- monoclinic K₂Ni(C₄O₂S₂)₂·2H₂O (No. 14): r2SCAN+rVV10 ⟨V_Bader⟩(K) 19.5 Å^3, ⟨V_Bader⟩(Ni) 14.9 Å^3, ⟨V_Bader⟩(H) 2.7 Å^3, ⟨V_Bader⟩(C) 9.0 Å^3, ⟨V_Bader⟩(O) 18.7 Å^3, ⟨V_Bader⟩(S) 27.4 Å^3
- Y3NbAl8 (R3m): r2SCAN meta-GGA ⟨V_Bader⟩(Y) 16.4 Å^3, ⟨V_Bader⟩(Nb) 21.8 Å^3, ⟨V_Bader⟩(Al) 19.6 Å^3